DFT results

Task: estimate the ωB97X-D3(BJ) result for gaseous W(CO)5(SMe2)⁺ (doublet, cation of: pentacarbonyl(dimethyl sulfide)tungsten).
Answer: zero-point vibrational energy (ZPVE) 3.246 eV

Q: What does ωB97X-D3(BJ) give for gaseous Zr(SiH3)(NMe2)3⁺ (doublet, cation of: tris(dimethylamido)(silyl)zirconium)?
A: The zero-point vibrational energy (ZPVE) is 7.432 eV.

Task: estimate the ωB97X-D3(BJ) result for gaseous ScH(NEtMe)2⁺ (doublet, rearranged, cation of: bis(ethylmethylamido)hydridoscandium).
Answer: zero-point vibrational energy (ZPVE) 6.130 eV